Simulation summary

Calculations on AlMe2Cl adsorbed on TiN(111), with a full layer of O in the places of the next N (coverage 1.08 per nm², intact) with r2SCAN+rVV10 (remark: partly dissociated, with a bond stretched by over 18%; an idealized termination; a bond of the surface opens) yield a net Bader charge on the adsorbate of 0.24 e and a work function change on adsorption of -0.59 eV.
Calculations on near-interface oxygen vacancy in a-Al2O3/a-InGaZnO4 (0.2 Å into the amorphous InGaZnO4 from interface 1) with HSE06 hybrid DFT (remark: one site in one model; shallow levels aren't counted; a lower structure may be missing) yield a stable charge across the gap of amorphous InGaZnO4 of 2 e.
Calculations on the gas-phase reaction cymene → cyclo[C(C(CH3)2)CHCHC(CH3)CHCH] + H (cymene: p-cymene) with a collision-limit estimate on CCSD(T)//PBE0-D3(BJ) with Lindemann falloff (remark: not checked against measurements) yield a log10 of an upper bound on the rate constant in s⁻¹ (300 °C, in 100 Pa of N2) of -16.3.
Calculations on a hydroxyl's H at an O vacancy holding two H (charge +2) in amorphous In-Ga oxide (In:Ga = 1:1) with r2SCAN meta-GGA (remark: such values missed their lab check, which had only other elements; a learned potential made the glass; some sites aren't minima in HSE06) yield a size of the quadrupole coupling C_Q of ²H (mean over 4 sites) of 0.243 MHz, a size of the quadrupole coupling C_Q of ²H (lowest of 4 sites) of 0.190 MHz, a size of the quadrupole coupling C_Q of ²H (highest of 4 sites) of 0.283 MHz and a scatter (1σ) of the size of the quadrupole coupling C_Q of ²H (over 4 sites) of 0.039 MHz.
With HSE06 hybrid DFT, we obtain for Co at the Ga position in indium gallium zinc oxide (InGaZnO4) in P2/m (Ga and Zn ordered in rows, charge +1, spin 3/2, about Cs symmetry, nucleus: Co with 5 O at 1.84 to 1.96 Å, part of the defect and with the most spin) (remark: not checked against measurements; the ground state is unsure; the sign means little, as η is near 1) a quadrupole coupling eQVzz/h of ⁵⁹Co of 134 MHz and a field-gradient asymmetry η of 0.97.
With r2SCAN+rVV10, we obtain for the etch step *MoO2Cl + *Cl → MoO2Cl2(g) (the Mo is an adatom, and takes Cl from the terrace) on Mo(110) with a terrace Cl coverage of 3.6 nm⁻² (1.12 nm² cell) (remark: not checked against measurements) a reaction energy (to the separated products) of 6.01 eV, a reaction energy (to the adsorbed products, before desorption) of 0.64 eV, a desorption energy of the gaseous product of 5.37 eV, a reaction energy (to the adsorbed product in its lowest form found) of 0.44 eV and a desorption energy of the gaseous product (from its lowest adsorbed form found) of 5.57 eV.
With HSE06-D3(BJ) on r2SCAN+rVV10 geometries, we obtain for a parallel bilayer of BN midway between Ab Bc and Ab Ca stacking (at -4% biaxial strain, sites lettered from the bottom, anions in capitals) (remark: not checked against measurements; sensitive to the layer spacing, which this method didn't relax) an energy relative to Ab Bc stacking of 3.11 meV per unit cell.
With B2GP-PLYP-D3(BJ)//ωB97X-D3(BJ), we obtain for gaseous Co(SiCl3)(CO)3 (name: tricarbonyl(trichlorosilyl)cobalt) (remark: not checked against measurements; spin-contaminated) a vertical electron affinity of 0.57 eV.